Within DFT (LDA), PbHgSeTe in #160 (at p = 2 GPa) is found to have a calculated energy gap of 0.0 eV.
cubic perovskite CaHfO3 in Pm-3m was studied in HSEsol, where its calculated energy gap equals 5.2 eV.